When monoclinic Ti₂O₃F₂ (space group C2) is calculated with DFT-r2SCAN, the theoretical density is 3.90 g/cm^3, the formation energy with respect to competing phases is 49 meV atom⁻¹ and the E_coh per atom is 6.21 eV/atom.